{"compound": "monoclinic Y2SiO5(20-1) covered by orthorhombic P(010)", "method": "r2SCAN+rVV10 with HSE06 band edges", "valence offset (film less substrate) [eV]": 4.00, "conduction offset (film less substrate) [eV]": -2.17}